Simulation summary

Sc₃Ti₅N₈ in R3̄m | r2SCAN meta-GGA | spread of the SC gap Δ(k) over the FS (r2SCAN, incl. any SOC correction) 61 % | clean-limit London penetration depth (r2SCAN, with any spin-orbit correction) 47 nm | ξ_clean (r²SCAN, incl. spin-orbit coupling correction, if any) 134 nm | electron–phonon coupling constant times mean square phonon energy (r2SCAN, including any spin–orbit correction) 1037 meV² | r2SCAN logarithmically averaged phonon energy ħω_log, with the spin-orbit coupling correction if any 34.1 meV | clean-limit depairing current density 34.7 MA/cm²
LaPd₅ in P6/mmm | r2SCAN meta-GGA | spread of the SC gap Δ(k) over the FS (r2SCAN, incl. any SOC correction) 77 % | clean-limit London penetration depth (r2SCAN, with any spin-orbit correction) 64 nm | ξ_clean (r²SCAN, incl. spin-orbit coupling correction, if any) 109 nm | λ × mean-squared phonon energy 79.6 meV² | r2SCAN logarithmically averaged phonon energy ħω_log, with the spin-orbit coupling correction if any 8.1 meV
Mg4Al3 in P6/mmm | r2SCAN meta-GGA | spread of the SC gap Δ(k) over the FS (r2SCAN, incl. any SOC correction) 30 % | clean-limit London penetration depth (r2SCAN, with any spin-orbit correction) 30 nm | ξ_clean (r²SCAN, incl. spin-orbit coupling correction, if any) 591 nm | λ × mean-squared phonon energy 256.9 meV² | r2SCAN logarithmically averaged phonon energy ħω_log, with the spin-orbit coupling correction if any 17.7 meV
Pd₃Ge₄ in R3̄m | r2SCAN meta-GGA | spread of the SC gap Δ(k) over the FS (r2SCAN, incl. any SOC correction) 54 % | clean-limit London penetration depth (r2SCAN, with any spin-orbit correction) 45 nm | ξ_clean (r²SCAN, incl. spin-orbit coupling correction, if any) 86 nm | electron–phonon coupling constant times mean square phonon energy (r2SCAN, including any spin–orbit correction) 120 meV² | ω_log 6.8 meV
orthorhombic Ti₂NbAl | r2SCAN meta-GGA | spread of the SC gap Δ(k) over the FS (r2SCAN, incl. any SOC correction) 67 % | clean-limit London penetration depth (r2SCAN, with any spin-orbit correction) 85 nm | coherence length ξ of the defect-free superconductor 246 nm | electron–phonon coupling constant times mean square phonon energy (r2SCAN, including any spin–orbit correction) 247 meV² | r2SCAN logarithmically averaged phonon energy ħω_log, with the spin-orbit coupling correction if any 20.1 meV
In₃S₄ in Fd3̄m | r2SCAN meta-GGA | spread of the SC gap Δ(k) over the FS (r2SCAN, incl. any SOC correction) 40 % | clean-limit London penetration depth (r2SCAN, with any spin-orbit correction) 87 nm | ξ_clean (r²SCAN, incl. spin-orbit coupling correction, if any) 22 nm | λ × mean-squared phonon energy 367 meV² | r2SCAN logarithmically averaged phonon energy ħω_log, with the spin-orbit coupling correction if any 9.9 meV
Sc2Ti2N3 in C2/m | r2SCAN meta-GGA | spread of the SC gap Δ(k) over the FS (r2SCAN, incl. any SOC correction) 194 % | clean-limit London penetration depth (r2SCAN, with any spin-orbit correction) 86 nm | ξ_clean (r²SCAN, incl. spin-orbit coupling correction, if any) 1769 nm | electron–phonon coupling constant times mean square phonon energy (r2SCAN, including any spin–orbit correction) 712 meV² | ω_log 40.1 meV
ZrNb₂C₃ in Immm | r2SCAN meta-GGA | spread of the SC gap Δ(k) over the FS (r2SCAN, incl. any SOC correction) 31 % | clean-limit London penetration depth (r2SCAN, with any spin-orbit correction) 43 nm | ξ_clean (r²SCAN, incl. spin-orbit coupling correction, if any) 62 nm | electron–phonon coupling constant times mean square phonon energy (r2SCAN, including any spin–orbit correction) 1253 meV² | r2SCAN logarithmically averaged phonon energy ħω_log, with the spin-orbit coupling correction if any 28.1 meV
In₃Se₂S₂ in C2/m | r2SCAN meta-GGA | spread of the SC gap Δ(k) over the FS (r2SCAN, incl. any SOC correction) 52 % | clean-limit London penetration depth (r2SCAN, with any spin-orbit correction) 75 nm | ξ_clean (r²SCAN, incl. spin-orbit coupling correction, if any) 221 nm | λ × mean-squared phonon energy 149.5 meV² | r2SCAN logarithmically averaged phonon energy ħω_log, with the spin-orbit coupling correction if any 11.9 meV
Ti₄CN₃ in Pm3̄m | r2SCAN meta-GGA | spread of the SC gap Δ(k) over the FS (r2SCAN, incl. any SOC correction) 51 % | clean-limit London penetration depth (r2SCAN, with any spin-orbit correction) 38 nm | ξ_clean (r²SCAN, incl. spin-orbit coupling correction, if any) 105 nm | electron–phonon coupling constant times mean square phonon energy (r2SCAN, including any spin–orbit correction) 1178 meV² | ω_log 36.1 meV
LaRuSi₃ in I4mm | r2SCAN meta-GGA | spread of the SC gap Δ(k) over the FS (r2SCAN, incl. any SOC correction) 45 % | clean-limit London penetration depth (r2SCAN, with any spin-orbit correction) 56 nm | ξ_clean (r²SCAN, incl. spin-orbit coupling correction, if any) 485 nm | electron–phonon coupling constant times mean square phonon energy (r2SCAN, including any spin–orbit correction) 301 meV² | r2SCAN logarithmically averaged phonon energy ħω_log, with the spin-orbit coupling correction if any 21.1 meV
Ti₃ON in R3c | r2SCAN meta-GGA | spread of the SC gap Δ(k) over the FS (r2SCAN, incl. any SOC correction) 15 % | clean-limit London penetration depth 82 nm | ξ_clean (r²SCAN, incl. spin-orbit coupling correction, if any) 28 nm | electron–phonon coupling constant times mean square phonon energy (r2SCAN, including any spin–orbit correction) 957 meV² | r2SCAN logarithmically averaged phonon energy ħω_log, with the spin-orbit coupling correction if any 31.6 meV